DFT results

amorphous HfO2 with 6.7 OH per nm², reaction O-H* + Hf(NMe2)4 → O-Hf(NMe2)3* + HNMe2 (Hf(NMe2)4 = tetrakis(dimethylamido)hafnium) at a full inhibitor layer of 1,2,4-triazole (bound by triazole + OH* → C2H2N3* + H2O; 4.2 per nm²), less one molecule per cell,, 1.19 nm² cell
functional: HSE06-D3(BJ)//r2SCAN+rVV10
remark: not checked against measurements; one patch of a glass that a learned potential made; the top may be a constrained point on the way into the layer
ETS − E(separated reactants): -0.45 eV
activation barrier from the adsorbed state: 0.77 eV
TS energy on the inhibited surface relative to that on the uninhibited surface, each at its best site: 1.61 eV